DFT results

| crystal | space group | functional | result |
|---|---|---|---|
| tetragonal Ga₄GeSb₂Te | I4̄2m | r²SCAN+rVV10 | Ga–Ge nearest-neighbor distance 2.44 angstrom; Ga–Sb nearest-neighbor distance 2.63 angstrom; Ga–Te nearest-neighbor distance 2.74 angstrom |
| triclinic americium chloride AmCl₄ | P1̄ | r²SCAN+rVV10 | onset of opposite-spin states below the top of the valence band 1.51 eV; energy separation between the spin-up and spin-down conduction band minima 1.21 eV |
| trigonal zinc manganese niobium oxide ZnMn₃Nb₂O₉ | P3c1 | HSE06 | calculated direct gap Eg^dir 3.23 eV |
| monoclinic potassium copper scandium chloride KCuScCl₆ | C2 | r²SCAN+rVV10 | me* at 7° from [101] 6.2 m₀; effective mass of electrons along the crystallographic b axis 7.7 m₀; me* at 7° from [101̄] 19 m₀ |
| hexagonal Nb-Mn-Al compound Nb₂MnAl₃ | P6₃/mmc | r²SCAN | shortest Al–Al bond length 2.53 angstrom; Mn–Al nearest-neighbor distance 2.54 angstrom; Nb–Al nearest-neighbor distance 2.94 angstrom |
| monoclinic Nb-Pt-Ga compound NbPt₈Ga₂ | C2/m | r²SCAN | number of 4p electrons per gallium atom in filled states 2.3; Ga 4p-band center vs. EF (occupied states) -4.66 eV |
| rhombohedral rubidium thallium chromium bromide RbTl₂CrBr₆ | R3̄ | r²SCAN+U+rVV10 | ΔE_hull 54 meV atom⁻¹; density 5.08 g/cm^3; heat of formation with spin-orbit effects included -1.110 eV/atom |
| rhombohedral hafnium indium boride Hf₂InB | R3̄m | r²SCAN | Fermi-level DOS including spin-orbit effects 0.43 per eV per atom |